First-principles data

crystal; space group; case; functional; remark; result
amorphous oxide of In and Ga in the atomic ratio 3:1; -; "In atom (bonded to 5 O; to 6 O without the defect; 2.29 Å from the defect) at an O vacancy (charge +2; the missing O was bonded to 4 In; nearest metals In at 2.3 Å, In at 2.3 Å, In at 2.5 Å, In at 3.0 Å and In at 3.2 Å)"; LAK on r2SCAN geometries; "such values missed their lab check, which had only other elements; a learned potential made the glass; includes a lasting rearrangement of the glass"; ¹¹⁵In C_Q 154 MHz
zircon-type HfSiO4; -; vacancy on the Si sublattice (V_Si), charge -4, atom: Hf with 8 O at 2.05 to 2.32 Å, 2.8 Å from the defect; r2SCAN ΔSCF; "such values missed their lab check, which had only other elements; the frozen core may make Hf's shifts 10 to 20% too large"; "binding-energy shift of the Hf 4f photoemission peak from its position in the defect-free material -1.71 eV; initial-state Hf 4f binding-energy shift with respect to the pristine crystal -1.65 eV; final-state term of the Hf 4f CLS (referenced to the defect-free bulk) -0.06 eV"
C; Fd-3m; cleavage on the (100) plane, cut between atomic planes 0.89 Å apart; r2SCAN meta-GGA; -; "tensile stress across the cleavage plane when rigidly opened by 0.15 Å 108.6 GPa; tensile stress across the cleavage plane when rigidly opened by 0.3 Å 177.8 GPa; tensile stress across the cleavage plane when rigidly opened by 0.45 Å 213.3 GPa; tensile stress across the cleavage plane when rigidly opened by 0.56 Å 222.6 GPa; tensile stress across the cleavage plane when rigidly opened by 0.6 Å 222.7 GPa; tensile stress across the cleavage plane when rigidly opened by 0.8 Å 137.2 GPa"
OH adlayer on the Si-terminated Mo5Si3 (110) facet; -; 1.01 nm² surface supercell; r2SCAN+rVV10//rev-vdW-DF2; not checked against measurements; "adlayer formation energy per adsorbate at 1.0/nm², with gaseous H2O and H2 as reference states -1.08 eV; adlayer formation energy per adsorbate at 4.0/nm², with gaseous H2O and H2 as reference states -1.02 eV; adlayer formation energy per adsorbate at 6.0/nm², with gaseous H2O and H2 as reference states -1.00 eV; adlayer formation energy per adsorbate at 8.0/nm², with gaseous H2O and H2 as reference states -1.00 eV; adlayer formation energy per adsorbate at 9.9/nm², with gaseous H2O and H2 as reference states -1.00 eV; adlayer formation energy per adsorbate at 11.9/nm², with gaseous H2O and H2 as reference states -0.97 eV"